Calculated properties

vdW-DF2 gives trigonal Ni₂SnCuIn₂ (space group P3m1) (remark: doubtful: it includes the strain energy of another functional's geometry) an E_form of 0.21 eV per atom.

r2SCAN meta-GGA gives GaGeTe3 (space group P21/m) (remark: doubtful: it includes the strain energy of another functional's geometry) an E_form of -0.13 eV per atom.

DFT (PBEsol) gives TcPt3O6 (space group Cmmm) an E_form of -0.56 eV per atom.

vdW-DF-cx gives trigonal V₂CoNi₂Si₄ (space group P3m1) an E_form of -0.22 eV per atom.

SevenNet-l3i5 (machine-learned potential) gives cubic TiFe₅ (space group F4̄3m) an E_form of -0.16 eV per atom.

Experiment gives CaH2O2 (P-3m1) a formation enthalpy of -985.2 kJ/mol (portlandite, 298.15 K). DFT-LDA gives CaH2O2 (space group P-3m1) (remark: doubtful: it includes the strain energy of another functional's geometry) an E_form of -2.17 eV per atom.

optPBE-vdW predicts that monoclinic Ca₂CuGe₂ (space group C2/m) (remark: doubtful: it includes the strain energy of another functional's geometry) has an E_form of -0.59 eV per atom.

r2SCAN meta-GGA gives tetragonal Fe₇InN₂ (space group P4/mmm) (remark: doubtful: it includes the strain energy of another functional's geometry) an E_form of 0.00 eV per atom.

r2SCAN meta-GGA gives trigonal RbNaMoF₆ (space group P312) an E_form of -2.90 eV per atom.

r2SCAN meta-GGA predicts that trigonal IrCo₃Ni₄Ge₄ (space group P3m1) has an E_form of -0.10 eV per atom.

DFT-LDA predicts that Sr2PdAl (space group R3m) has an E_form of -0.49 eV per atom.

r²SCAN+rVV10 gives rhombohedral Sc₄RuNi₂Zn (space group R3̄m) an E_form of -0.51 eV per atom.